Y3Se3S in I4132 was studied in r2SCAN, for the best-conducting or the mean polarisation, where its ħω_p of the lowest plasmon (most conductive polarisation or polarisation average) equals 1.39 eV. Within r2SCAN, for the best-conducting or the mean polarisation, orthorhombic Sr-Zn-Al compound Sr2Zn2Al in Immm, No. 71 is found to have a ħω_p of the lowest plasmon (most conductive polarisation or polarisation average) of 10.40 eV. Within r2SCAN, for the best-conducting or the mean polarisation, Cs4Rb2O in P21/m is found to have a ħω_p of the lowest plasmon (most conductive polarisation or polarisation average) of 2.19 eV. Within r2SCAN, for the best-conducting or the mean polarisation, monoclinic nickel aluminum phosphide Ni2AlP in P2_1/c, No. 14 (remark: above a zero of ε1 at 1.07 eV that is too damped to count) is found to have a ħω_p of the lowest plasmon (most conductive polarisation or polarisation average) of 20.61 eV. monoclinic niobium boride NbB3 in C2/c, No. 15 was studied in r2SCAN, for the best-conducting or the mean polarisation (remark: above a zero of ε1 at 2.91 eV that is too damped to count), where its ħω_p of the lowest plasmon (most conductive polarisation or polarisation average) equals 23.84 eV. cubic copper indium selenide CuIn2Se4 in Fd-3m, No. 227 was studied in r2SCAN+rVV10, for the best-conducting or the mean polarisation, where its ħω_p of the lowest plasmon (most conductive polarisation or polarisation average) equals 1.41 eV. hexagonal La-Cu-Bi compound La5CuBi3 in P6_3/mcm, No. 193 was studied in r2SCAN, for the best-conducting or the mean polarisation (remark: above a zero of ε1 at 1.20 eV that is too damped to count), where its ħω_p of the lowest plasmon (most conductive polarisation or polarisation average) equals 10.59 eV. tetragonal Ca7Sb3N2 in I4/mmm, No. 139 (wavelength: 633, thickness: 10) was studied in PBEsol, for the best-conducting or the mean polarisation (remark: above a zero of ε1 at 0.99 eV that is too damped to count), where its ħω_p of the lowest plasmon (most conductive polarisation or polarisation average) equals 12.60 eV. rhombohedral indium telluride In3Te in R-3m, No. 166 was studied in r2SCAN+rVV10, for the best-conducting or the mean polarisation, where its ħω_p of the lowest plasmon (most conductive polarisation or polarisation average) equals 12.45 eV. tetragonal niobium boride Nb3B2 in P4/mbm, No. 127 was studied in r2SCAN, for the best-conducting or the mean polarisation (remark: above a zero of ε1 at 1.53 eV that is too damped to count), where its ħω_p of the lowest plasmon (most conductive polarisation or polarisation average) equals 22.63 eV. cubic niobium nickel silicide Nb6Ni16Si7 in Fm-3m, No. 225 was studied in r2SCAN, for the best-conducting or the mean polarisation (remark: above a zero of ε1 at 1.09 eV that is too damped to count), where its ħω_p of the lowest plasmon (most conductive polarisation or polarisation average) equals 20.20 eV. Within r2SCAN, for the best-conducting or the mean polarisation, Ti3TlN in Pm-3m (remark: above a zero of ε1 at 0.99 eV that is too damped to count) is found to have a ħω_p of the lowest plasmon (most conductive polarisation or polarisation average) of 12.55 eV. hexagonal Pr-Ir-Be compound PrIr3Be2 in P6/mmm, No. 191 was studied in r2SCAN, for the best-conducting or the mean polarisation (remark: above a zero of ε1 at 3.59 eV that is too damped to count), where its ħω_p of the lowest plasmon (most conductive polarisation or polarisation average) equals 7.93 eV. Within r2SCAN, for the best-conducting or the mean polarisation, SmNiSi3 in Cmmm (remark: above a zero of ε1 at 1.14 eV that is too damped to count) is found to have a ħω_p of the lowest plasmon (most conductive polarisation or polarisation average) of 17.05 eV. MAB phase Mn2AlB2 in Cmmm was studied in r2SCAN, for the best-conducting or the mean polarisation (remark: above a zero of ε1 at 1.68 eV that is too damped to count), where its ħω_p of the lowest plasmon (most conductive polarisation or polarisation average) equals 22.91 eV. B27 TiSi (wavelength: 633, thickness: 10) was studied in r2SCAN, for the best-conducting or the mean polarisation (remark: above a zero of ε1 at 0.28 eV that is too damped to count), where its ħω_p of the lowest plasmon (most conductive polarisation or polarisation average) equals 18.93 eV.